| compound | case | functional | electron affinity (EA) [eV] |
|---|---|---|---|
| CuBiSeTe | $\mathrm{Se_{Te}}$[0] center in a sheet, 32-atom cell | hybrid DFT (HSE06) | 4.61 |